When BN(CH3)2(a) → N(CH3)2(a) + B(a) on the Mo(111) facet is calculated with RPBE//rev-vdW-DF2 (remark: not checked against measurements), the reaction energy (each species adsorbed separately) is 0.34 eV.

We ran optB88-vdW//rev-vdW-DF2 on decomposition of surface-bound Ru(cyclo-C(CHCH3)CHCHCHCH) to adsorbed Ru and adsorbed cyclo-C(CHCH3)CHCHCHCH on ruthenium (0001) (remark: this method puts whole depositions too far uphill) and found that its reaction energy (each species adsorbed separately) is -0.51 eV.